Computed values

## monoclinic Ba3RhZn3 (C2/m)
r²SCAN results
⟨q_Bader⟩(Ba): 1.05 e
⟨q_Bader⟩(Rh): -1.21 e
⟨q_Bader⟩(Zn): -0.65 e

## hexagonal Rb6MoP4 (P63mc)
r2SCAN+rVV10 results
principal EFG component Vzz at the Mo site: 0.80 ×10²¹ V/m²
quadrupole asymmetry parameter for molybdenum: 0.00
unsigned quadrupole coupling constant (QCC) of Mo: 0.426 MHz
maximum molybdenum nuclear quadrupole resonance (NQR) frequency: 0.128 MHz